First-principles data

We ran r²SCAN on Sc3HfZn2 (space group P4/mmm) and found that its interband ε2 (0.5 eV) is 61, its interband ε2 (0.75 eV) is 30, its interband ε2 (1 eV) is 24, its interband ε2 (1.25 eV) is 21, its interband ε2 (1.5 eV) is 18 and its interband ε2 (2 eV) is 14.
We ran r²SCAN on Y3Zn2In2 (space group C2/m) and found that its interband ε2 (0.5 eV) is 57, its interband ε2 (0.75 eV) is 54, its interband ε2 (1 eV) is 43, its interband ε2 (1.25 eV) is 25, its interband ε2 (1.5 eV) is 17 and its interband ε2 (2 eV) is 9.7.
We ran r²SCAN on La2InAl (space group Imm2) and found that its interband ε2 (0.5 eV) is 38, its interband ε2 (0.75 eV) is 40, its interband ε2 (1 eV) is 38, its interband ε2 (1.25 eV) is 34, its interband ε2 (1.5 eV) is 30 and its interband ε2 (2 eV) is 25.
When LaAc2ThBi4 (space group P2/m) is calculated with r2SCAN+rVV10, the interband ε2 (0.5 eV) is 1.1, the interband ε2 (0.75 eV) is 0.29, the interband ε2 (1 eV) is 0.32, the interband ε2 (1.25 eV) is 2.8, the interband ε2 (1.5 eV) is 7.2 and the interband ε2 (2 eV) is 10.
When YBe13 (space group Fm-3c) is calculated with r²SCAN, the interband ε2 (3 eV) is 14 and the interband ε2 (5 eV) is 11.
We ran r²SCAN on niobium diboride (space group I41/amd) and found that its interband ε2 (0.5 eV) is 68, its interband ε2 (0.75 eV) is 58, its interband ε2 (1 eV) is 46, its interband ε2 (1.25 eV) is 38, its interband ε2 (1.5 eV) is 30 and its interband ε2 (2 eV) is 13.
We ran r²SCAN on Y2MgSnN (space group P4/mmm) and found that its interband ε2 (0.5 eV) is 26, its interband ε2 (0.75 eV) is 13, its interband ε2 (1 eV) is 9.1, its interband ε2 (1.25 eV) is 7.3, its interband ε2 (1.5 eV) is 6.9 and its interband ε2 (2 eV) is 10.
We ran r²SCAN on Hf2TiAl3 (space group P63/mmc) and found that its interband ε2 (3 eV) is 15 and its interband ε2 (5 eV) is 7.4.
When NpRu2RhB2 (space group Cmmm) is calculated with r²SCAN, the interband ε2 (3 eV) is 19 and the interband ε2 (5 eV) is 9.4.
We ran r²SCAN on Ru6PdP4 (space group P-6m2) and found that its interband ε2 (0.5 eV) is 88, its interband ε2 (0.75 eV) is 55, its interband ε2 (1 eV) is 46, its interband ε2 (1.25 eV) is 32, its interband ε2 (1.5 eV) is 28 and its interband ε2 (2 eV) is 23.
When Hf4Ru3Rh (space group I4/mmm) is calculated with r²SCAN, the interband ε2 (3 eV) is 14 and the interband ε2 (5 eV) is 13.
We ran r²SCAN on Sr2MgSbO6 (space group Fm-3m) and found that its interband ε2 (3 eV) is 0.03 and its interband ε2 (5 eV) is 0.08.